DFT results

first reaction intermediate formed when HCl breaks the Ge-O bond of GeCl2(OH)-OGeH3 (a model cluster for GeO2) in water, 3 further explicit waters, etchant at 1 mol/L, its parts already together, associative path; at this point: adduct by ωB97M-V/SMD//B3LYP-D4 → WBI(Ge–O_leaving) 0.72, IAO partial charge of the central Ge 1.33 e, leaving-oxygen IAO charge -0.89 e
an isolated pair of neutral Si and La atoms, lowest electronic state found, the interaction energy over the bare nuclei's repulsion by scalar-relativistic r2SCAN (remark: not checked against measurements) → screening function at an interatomic distance of 0.25 Å 0.180, screening function at an interatomic distance of 0.3 Å 0.143, screening function at an interatomic distance of 0.35 Å 0.113, screening function at an interatomic distance of 0.4 Å 0.0904, screening function at an interatomic distance of 0.45 Å 0.0734, screening function at an interatomic distance of 0.5 Å 0.0609
a free-standing (001) film of 6 cation layers cut from non-polar orthorhombic (Pbcn) HfO2, indexed on a 4.9 × 5.7 × 5.2 Å cell, bare by r2SCAN+rVV10 (remark: not checked against measurements) → cation-plane spacing d(1–2), numbered from the outermost plane, mean of top and bottom 2.560 Å, cation-plane spacing d(2–3), numbered from the outermost plane, mean of top and bottom 2.629 Å, cation-plane spacing d(3–4), numbered from the outermost plane, mean of top and bottom 2.581 Å
amorphous Al2O3 with 7.2 OH per nm², reaction O-[C3H9Si]* + GaMe3 → O-GaMe2* + [C3H9Si]Me (GaMe3 = trimethylgallium) at a full inhibitor layer of (dimethylamino)trimethylsilane (bound by SiMe3(NMe2) + H* → SiC3H9* + C2H7N; 2.7 per nm²), 1.11 nm² cell, gas at 10 Pa by transition-state theory on ωB97M-V//r2SCAN+rVV10 (remark: not checked against measurements; one patch of a glass that a learned potential made; the slab has a lower form; with estimated vibrations) → log10(net TOF / s⁻¹) at 150 °C, without competing reactions -15.8, log10(net TOF / s⁻¹) at 250 °C, without competing reactions -13.1, log10(net TOF / s⁻¹) at 350 °C, without competing reactions -11.3